Computed values

## ScU3Re8 (P3m1)
PBEsol results
remark: doubtful: the cell and its end members may not have kept one structure
energy of mixing from URe2 and ScRe2 in the P63/mmc structure: 52.99 meV/atom